Simulation summary

Pb3S2Se (space group C2/c), As substituting for Se, 1 in 6; DFT (r2SCAN) (remark: doubtful); substitution energy E<sub>sub</sub>: 1.54 eV
Ti<sub>2</sub>ZrGeO<sub>8</sub> (space group No. 8), neutral point defect V<sub>O</sub> (site 3 of 8), 36-atom host supercell; DFT (PBEsol); computed largest eigenvalue gap in the neighborhood of the Fermi level: 1.706 eV; computed energy gap between occupied and unoccupied states: 1.706 eV
PtUGe(100) surface (space group No. 44), 4.3-Å-thick slab; DFT (r2SCAN) (remark: doubtful); E<sub>vac</sub> − E<sub>F</sub>: 4.01 eV
In<sub>2</sub>Au<sub>3</sub>Ni<sub>4</sub> (space group No. 12); HSEsol; average volume per atom: 14.3 Å³/atom
hexagonal niobium diboride, point defect Br<sub>B</sub>, 1 out of 16; DFT (r2SCAN); average of the 3 shortest interatomic distances from the doping site: 2.564 Å; change in average atomic volume: 11.56 %
Y4RuPt3 (space group P4/mmm); PET-OMat-S (machine-learned potential); lowest zone-center optical phonon frequency (negative if imaginary): 40.74 cm⁻¹
Ba4BiTeO (space group P21/m), neutral Ba vacancy (14-fold site), 28-atom cell; DFT (PBEsol); electronic density of states near the Fermi level (within about 0.4 eV): 0.508 states/eV per atom
RhMnTiGe(110) surface (space group No. 216), 10.5-Å-thick slab; hybrid DFT (HSE06) (remark: doubtful); largest atomic spin magnetic moment: 3.892 μ_B
HgZn7S6Se2 (space group P3m1), neutral Zn vacancy (site 6 of 7), 48-atom cell; DFT (r2SCAN) (remark: doubtful: the moment doesn't fit the electron count, so bands are partly filled on this k-mesh); M<sub>tot</sub> per cell: 0.732 μ_B; largest atomic spin magnetic moment: 0.052 μ_B
In<sub>5</sub>N<sub>2</sub>As<sub>2</sub>Sb(010) surface (space group No. 8), 4.0-Å-thick slab; DFT (r2SCAN); electron affinity (EA): 3.64 eV
PtSn<sub>2</sub>S<sub>4</sub>Se<sub>2</sub> (space group No. 8), freestanding sheet, thickness 1 layer; rVV10 (remark: doubtful); ionization potential: 6.14 eV
orthorhombic CoSe2 (space group Pnnm), (010) surface, 17.2 Å film; DFT (LDA) (remark: doubtful: it includes the strain energy of another functional's geometry); surface energy σ: 0.69 J/m²
Au<sub>3</sub>Co<sub>2</sub>Ti<sub>3</sub>(10-10) surface (space group No. 189), 17.6-Å-thick slab; vdW-DF3-opt2 (remark: doubtful: it includes the strain energy of another functional's geometry); surface energy σ: 2.55 J/m²
Al<sub>2</sub>Nb<sub>2</sub>Hf (space group No. 127); DFT (r2SCAN); electronic density of states near the Fermi level (within about 0.4 eV): 0.627 states/eV per atom
Mo<sub>5</sub>Nb<sub>2</sub>Ta(100) surface (space group No. 139), 9.0-Å-thick slab; HSE12s; E<sub>vac</sub> − E<sub>F</sub>: 4.51 eV
Mg2InBi (space group Pmmn); PBEsol+D3(BJ) (remark: doubtful: it includes the strain energy of another functional's geometry); E<sub>f</sub>: -0.12 eV atom⁻¹